First-principles data

When the reaction O-H* + Hf(NMe2)4 → O-Hf(NMe2)3* + HNMe2 (Hf(NMe2)4 = tetrakis(dimethylamido)hafnium) at a full inhibitor layer of (dimethylamino)trimethylsilane (bound by SiMe3(NMe2) + H* → SiC3H9* + C2H7N; 3.4 per nm²) on amorphous InGaZnO4 with 6.9 OH per nm² (1.16 nm² cell, gas at 10 Pa) is calculated with transition-state theory on optB88-vdW//r2SCAN+rVV10 (remark: not checked against measurements; a surface atom is drawn up, over an unknown barrier; an unconfirmed saddle; one patch of a glass that a learned potential made; the slab has a lower form; with estimated vibrations), the Ea(from adsorbed state, 250 °C) in the Arrhenius rate law is 2.55 eV, the log10(k/s⁻¹) from the adsorbed state at 250 °C is -15.0, the log10 of the reverse rate constant in s⁻¹ at 250 °C is 4.0 and the lg of the reactive collision probability at the surface at 250 °C is -26.9. When the reaction Ru(tmm)(CO)3 → C7H5O3Ru* + H* (by C-H scission; Ru(tmm)(CO)3 = tricarbonyl(trimethylenemethane)ruthenium) at a full inhibitor layer of ethanol (bound by EtOH → C2H5O* + ½ H2; 6.7 per nm²), less one molecule per cell, on pristine W(110) (1.48 nm² cell, gas at 10 Pa) is calculated with transition-state theory on optB88-vdW//r2SCAN+rVV10 (remark: not checked against measurements; other bonds change too; the inhibitors move aside, over an unknown barrier; the reference layer relaxed to a lower form; with estimated vibrations), the Ea(from adsorbed state, 250 °C) in the Arrhenius rate law is 0.69 eV, the log10(k/s⁻¹) from the adsorbed state at 250 °C is 3.7, the log10 of the reverse rate constant in s⁻¹ at 250 °C is 10.2 and the lg of the reactive collision probability at the surface at 250 °C is -11.0. When the reaction O-H* + PCl3 → O-PCl2* + HCl on OH-terminated amorphous Al2O3 (7.2 OH nm⁻²) (1.11 nm² cell, gas at 10 Pa) is calculated with transition-state theory on rev-vdW-DF2//r2SCAN+rVV10 (remark: this method missed its lab check on sticking probabilities; a lower path may exist; includes a surface proton's move; one patch of a glass that a learned potential made; other bonds change too; the slab has a lower form), the Ea(from adsorbed state, 250 °C) in the Arrhenius rate law is 0.80 eV and the log10(k/s⁻¹) from the adsorbed state at 250 °C is 4.3. When the reaction HfCp(NMe2)3 → C11H22HfN3* + H* (by C-H scission; HfCp(NMe2)3 = (cyclopentadienyl)tris(dimethylamido)hafnium) at a full inhibitor layer of 3-hexyne (bound by hexyne → C6H9* + ½ H2; 3.2 per nm²) on pristine Ru(0001) (1.57 nm² cell, gas at 10 Pa) is calculated with transition-state theory on r2SCAN+rVV10 (remark: not checked against measurements; with estimated vibrations), the Ea(from adsorbed state, 250 °C) in the Arrhenius rate law is 1.64 eV, the log10 of the forward prefactor in s⁻¹ at 250 °C, with the adsorbed state as the initial state is 8.4, the log10(k/s⁻¹) from the adsorbed state at 250 °C is -7.5 and the lg of the reactive collision probability at the surface at 250 °C is -19.4. When the reaction OH* + BuSH → SBu* + H2O (BuSH = butanethiol) on OH-covered Cu2O(100) (5.6 bridging OH per nm²), a model for native Cu oxide (1.43 nm² cell, gas at 10 Pa) is calculated with transition-state theory on r2SCAN+rVV10 (remark: this method missed its lab check on sticking probabilities), the Ea(from adsorbed state, 250 °C) in the Arrhenius rate law is 0.48 eV, the log10 of the forward prefactor in s⁻¹ at 250 °C, with the adsorbed state as the initial state is 12.5, the log10(k/s⁻¹) from the adsorbed state at 250 °C is 7.8, the log10 of the reverse rate constant in s⁻¹ at 250 °C is 8.4 and the lg of the reactive collision probability at the surface at 250 °C is -3.0. We ran transition-state theory on r2SCAN+rVV10 on the reaction HfCl4 → HfCl3* + Cl* at a full inhibitor layer of methanesulfonic acid (bound by MeSO3H → CH3SO3* + ½ H2; 5.4 per nm²) on bare Cu(111) (1.48 nm² cell, gas at 10 Pa) (remark: not checked against measurements; an inhibitor lifts off the surface, over an unknown barrier; from a constrained structure, not a true saddle; includes a rearrangement of the surface; the inhibitors move aside, over an unknown barrier; the reference layer relaxed to a lower form; the top may be a constrained point on the way into the layer; with estimated vibrations) and found that its Ea(from adsorbed state, 250 °C) in the Arrhenius rate law is 0.50 eV, its log10 of the forward prefactor in s⁻¹ at 250 °C, with the adsorbed state as the initial state is 13.5, its log10(k/s⁻¹) from the adsorbed state at 250 °C is 8.7, its log10 of the reverse rate constant in s⁻¹ at 250 °C is -1.9 and its lg of the reactive collision probability at the surface at 250 °C is 0.0. When the reaction O-H* + HfCp(NMe2)3 → O-Hf(C5H5)(NMe2)2* + HNMe2 (HfCp(NMe2)3 = (cyclopentadienyl)tris(dimethylamido)hafnium) at a full inhibitor layer of acetic acid (bound by AcOH + OH* → C2H3O2* + H2O; 3.4 per nm²) on OH-terminated amorphous SiO2 (4.1 OH nm⁻²) (1.45 nm² cell, gas at 10 Pa) is calculated with transition-state theory on ωB97M-V//r2SCAN+rVV10 (remark: not checked against measurements; an unconfirmed saddle; one patch of a glass that a learned potential made; the slab has a lower form; with estimated vibrations), the Ea(from adsorbed state, 250 °C) in the Arrhenius rate law is 0.49 eV, the log10(k/s⁻¹) from the adsorbed state at 250 °C is 5.5, the log10 of the reverse rate constant in s⁻¹ at 250 °C is 11.8 and the lg of the reactive collision probability at the surface at 250 °C is -6.4. When the reaction N-H* + MoCp2H2 → N-MoH2(C5H5)* + CpH (MoCp2H2 = bis(cyclopentadienyl)dihydridomolybdenum) at a full inhibitor layer of acetylacetone (enol) (bound by Hacac + NH2* → C5H7O2* + NH3; 3.4 per nm²), less one molecule per cell, on amorphous Si3N4 film surface with NH2 and NH site densities of 4.3 and 4.3 nm⁻², respectively (1.16 nm² cell, gas at 10 Pa) is calculated with transition-state theory on HSE06-D3(BJ)//r2SCAN+rVV10 (remark: not checked against measurements; a spectator ligand has slipped on or left its metal; its edge-sharing tetrahedra may be unusually reactive; one patch of a glass that a learned potential made; the slab has a lower form; with estimated vibrations), the Ea(from adsorbed state, 250 °C) in the Arrhenius rate law is 3.52 eV, the log10(k/s⁻¹) from the adsorbed state at 250 °C is -22.4, the log10 of the reverse rate constant in s⁻¹ at 250 °C is 12.4 and the lg of the reactive collision probability at the surface at 250 °C is -33.1. We ran transition-state theory on r2SCAN+rVV10 on the reaction Hf(NMe2)4 → C8H23HfN4* + H* (by C-H scission; Hf(NMe2)4 = tetrakis(dimethylamido)hafnium) on clean (110) surface of NiAl (0.92 nm² cell, gas at 10 Pa) (remark: this method missed its lab check on sticking probabilities; crowded by its periodic images; with estimated vibrations) and found that its Ea(from adsorbed state, 250 °C) in the Arrhenius rate law is 0.79 eV, its log10 of the forward prefactor in s⁻¹ at 250 °C, with the adsorbed state as the initial state is 13.0, its log10(k/s⁻¹) from the adsorbed state at 250 °C is 5.4, its log10 of the reverse rate constant in s⁻¹ at 250 °C is 6.5 and its lg of the reactive collision probability at the surface at 250 °C is 0.0. We ran transition-state theory on r2SCAN+rVV10 on the reaction O-H* + HfI4 → O-HfI3* + HI at a full inhibitor layer of butanethiol (bound by BuSH + OH* → C4H9S* + H2O; 3.3 per nm²), less one molecule per cell, on OH-terminated amorphous HfO2 (6.7 OH nm⁻²) (1.19 nm² cell, gas at 10 Pa) (remark: not checked against measurements; an unconfirmed saddle; one patch of a glass that a learned potential made; with estimated vibrations) and found that its Ea(from adsorbed state, 250 °C) in the Arrhenius rate law is 0.76 eV, its log10 of the forward prefactor in s⁻¹ at 250 °C, with the adsorbed state as the initial state is 13.1, its log10(k/s⁻¹) from the adsorbed state at 250 °C is 5.8, its log10 of the reverse rate constant in s⁻¹ at 250 °C is 11.4 and its lg of the reactive collision probability at the surface at 250 °C is 0.0. When the reaction Ru(tmm)(CO)3 → C7H5O3Ru* + H* (by C-H scission; Ru(tmm)(CO)3 = tricarbonyl(trimethylenemethane)ruthenium) at a full inhibitor layer of 3-hexyne (bound by hexyne → C6H9* + ½ H2; 3.3 per nm²), less one molecule per cell, on pristine Mo(110) (1.54 nm² cell, gas at 10 Pa) is calculated with transition-state theory on optB88-vdW//r2SCAN+rVV10 (remark: not checked against measurements; an unconfirmed saddle; with estimated vibrations), the Ea(from adsorbed state, 250 °C) in the Arrhenius rate law is 1.15 eV, the log10(k/s⁻¹) from the adsorbed state at 250 °C is 2.0, the log10 of the reverse rate constant in s⁻¹ at 250 °C is 1.6 and the lg of the reactive collision probability at the surface at 250 °C is -3.7. When the reaction [C2H5O]* + Hf(NMe2)4 → NMe2* + [C2H5O]Hf(NMe2)3 (Hf(NMe2)4 = tetrakis(dimethylamido)hafnium) at a full inhibitor layer of ethanol (bound by EtOH + OH* → C2H5O* + H2O; 4.5 per nm²) on hydroxylated m-ZrO2(-111) surface (4.5 bridging OH/nm²) (1.33 nm² cell, gas at 10 Pa) is calculated with transition-state theory on rev-vdW-DF2//r2SCAN+rVV10 (remark: not checked against measurements; from a constrained structure, not a true saddle; with estimated vibrations), the Ea(from adsorbed state, 250 °C) in the Arrhenius rate law is 1.70 eV, the log10(k/s⁻¹) from the adsorbed state at 250 °C is -9.3 and the lg of the reactive collision probability at the surface at 250 °C is -24.2. We ran transition-state theory on optB88-vdW//r2SCAN+rVV10 on the reaction Zr(NMe2)4 → C8H23N4Zr* + H* (by C-H scission, on the surface's metal atoms; Zr(NMe2)4 = tetrakis(dimethylamido)zirconium) on clean (100) surface of TiN (1.16 nm² cell, gas at 10 Pa) (remark: r2SCAN+rVV10 missed its lab check on sticking probabilities; crowded by its periodic images) and found that its Ea(from adsorbed state, 250 °C) in the Arrhenius rate law is 0.82 eV, its log10(k/s⁻¹) from the adsorbed state at 250 °C is 4.4, its log10 of the reverse rate constant in s⁻¹ at 250 °C is 5.9 and its lg of the reactive collision probability at the surface at 250 °C is 0.0. When the reaction O-H* + TiCl4 → O-TiCl3* + HCl at a full inhibitor layer of bis(dimethylamino)dimethylsilane (bound by SiMe2(NMe2)2 + H* → SiC4H12N* + C2H7N; 2.0 per nm²) on amorphous TiO2 with 4.1 OH per nm² (1.46 nm² cell, gas at 10 Pa) is calculated with transition-state theory on optB88-vdW//r2SCAN+rVV10 (remark: not checked against measurements; from a constrained structure, not a true saddle; one patch of a glass that a learned potential made; the products lie above the transition state; with estimated vibrations), the Ea(from adsorbed state, 250 °C) in the Arrhenius rate law is 0.25 eV, the log10(k/s⁻¹) from the adsorbed state at 250 °C is 9.3 and the lg of the reactive collision probability at the surface at 250 °C is -4.1. When the reaction O-H* + MoOF4 → O-MoOF3* + HF on amorphous WO3 surface bearing 4.1 OH groups per square nanometer, a model of the native oxide on W metal (1.46 nm² cell, gas at 10 Pa) is calculated with transition-state theory on ωB97M-V//r2SCAN+rVV10 (remark: r2SCAN+rVV10 missed its lab check on sticking probabilities; an unconfirmed saddle; one patch of a glass that a learned potential made; with estimated vibrations), the Ea(from adsorbed state, 250 °C) in the Arrhenius rate law is 0.51 eV, the log10(k/s⁻¹) from the adsorbed state at 250 °C is 8.3, the log10 of the reverse rate constant in s⁻¹ at 250 °C is 12.9 and the lg of the reactive collision probability at the surface at 250 °C is -0.5. We ran transition-state theory on r2SCAN+rVV10 on the reaction Ru(C6H6)(chd) → Ru(C6H6)* + chd (Ru(C6H6)(chd) = (benzene)(1,3-cyclohexadiene)ruthenium) on AlN(0001) surface terminated by NH2 on three quarters of the top Al and by NH3 on the remaining quarter (1.00 nm² cell, gas at 10 Pa) (remark: this method missed its lab check on sticking probabilities; a lower path may exist; a spin crossing wasn't calculated; the path was followed in a higher electronic state; the polar slab has an unscreened field) and found that its Ea(from adsorbed state, 250 °C) in the Arrhenius rate law is 2.61 eV, its log10 of the forward prefactor in s⁻¹ at 250 °C, with the adsorbed state as the initial state is 14.5, its log10(k/s⁻¹) from the adsorbed state at 250 °C is -10.7, its log10 of the reverse rate constant in s⁻¹ at 250 °C is 8.3 and its lg of the reactive collision probability at the surface at 250 °C is -23.0.